DFT results

r2SCAN+rVV10 run on borosilicate glass (BSG) with 4 B atoms per 15 Si atoms (Si30B8O72 cell), one NH3 molecule, at one cell's bottleneck, in a ring of 7 Si and 7 O atoms, centred 1.27 Å from the nearest atom of the undisturbed glass, closest contact H to O 1.86 Å, at the transition state (remark: the glass is a bond-switching model; a lower path may be missing) finished: maximum guest harmonic frequency in the frozen-host approximation = 3490 cm-1, harmonic vibrational frequency of the guest's 2nd highest mode with the glass atoms frozen = 3470 cm-1, guest harm. vib. freq. (3rd highest, glass fixed) = 3400 cm-1, rigid-host harmonic frequency ω of guest mode 4 (in descending order of frequency) = 1630 cm-1, rigid-host harmonic frequency ω of guest mode 5 (in descending order of frequency) = 1610 cm-1, rigid-host harmonic frequency ω of guest mode 6 (in descending order of frequency) = 1360 cm-1
HSE06-D3(BJ) on r2SCAN+rVV10 geometries run on bilayer of GaSe-type GaInSe2 (Se-In-Ga-Se from the bottom) on ZrSe2 in AbC CaaC stacking, stacking sequence read from the bottom up, capital letters denote anions, lattice-matched by strain (remark: not checked against measurements; sensitive to the layer spacing, which this method didn't relax) finished: energy relative to AbC AbbA stacking = 126.90 meV per unit cell
LDA run on wurtzite ZnO with Na on 4.17% of the cation sites and Al on 4.17% of the cation sites, stress-free, one quasi-random Zn44Na2Al2O48 cell, uniform polarization reversal through the layered hexagonal structure (remark: the same calculation in r2SCAN+rVV10 missed its lab check; real films switch at far lower fields) finished: theoretical intrinsic coercivity from the steepest slope of the polarization-reversal path, forward = 19.6 MV/cm, E_c,int from the path's maximum slope, backward direction = 19.4 MV/cm
r2SCAN run on Al7BN8 (Cm, monoclinic), interstitial W (W_i), alloy with ordered site occupancies (remark: this charge state isn't settled) finished: Bader charge of the W atom in charge state -2 = 1.10 e
r2SCAN on r2SCAN+rVV10 geometries run on amorphous CaMgSi2O6, reaction Ca-O + HF → Ca-F + H-O of one molecule with one Ca-O bond, at one 2.36 Å bond picked as typical, with the attacked Ca bonded to 6 O, and the leaving O to 1 Si, 1 Mg and 1 Ca at angles of 104° and 129° to the bond (remark: barely checked against measurements; a learned potential made the glass; other bonds change too; probably about 0.2 eV too low, to judge by coupled cluster on molecules; the search is unsure in glasses with a metal; the attacked bond doesn't fully break) finished: TS energy (relative to the isolated molecule and bare glass) = 0.29 eV, activation energy relative to the molecule's lowest-energy state next to the bond = 0.80 eV
PBEsol run on ferroelectric orthorhombic (Pca2_1) HfO2 with 3.12% uncompensated oxygen vacancies (per O site), (111) film, +2% biaxial strain, Hf32O62 supercell, uniform polarization reversal via the tetragonal phase (remark: the same calculation in r2SCAN+rVV10 missed its lab check; the tetragonal structure is distorted; real films switch at far lower fields) finished: theoretical intrinsic coercivity from the steepest slope of the polarization-reversal path, forward = 14.3 MV/cm, E_c,int from the path's maximum slope, backward direction = 16.0 MV/cm
BEEF-vdW on rescaled rev-vdW-DF2 geometries run on substitutional Ir at the Co site 3.0 Å below the Co/Si-terminated CoSi(100) surface (remark: the same calculation in rev-vdW-DF2 missed its lab check on pure metals; the clean slab may be magnetic) finished: E_sub (Ir from Ir(s), Co to FM Co(s)) = 0.15 eV
r2SCAN run on oxygen vacancy near the a-SiO2/a-InGaZnO4 interface (model 2), 1.8 Å into the amorphous SiO2 from interface 1, total charge 0, reaction: among the atoms of Si-Si + NH3, a step that breaks Si-H and N-H and forms Si-H and N-H (remark: one path at one site in one model; a more direct path may be much lower; more than one step, with one saddle converged; only one step of a longer route, starting from an intermediate; only H's modes are counted, with one too many at the saddle; not checked against measurements) finished: ZPE correction to the forward barrier (H) = 0.085 eV, ZPE correction to the forward barrier (D) = 0.060 eV, zero-point shift of the backward barrier, protium = 0.081 eV, ZPE(transition state) − ZPE(final state) for deuterium = 0.058 eV, ΔZPE of reaction for H = 0.004 eV, zero-point energy correction to the reaction energy, with deuterium = 0.003 eV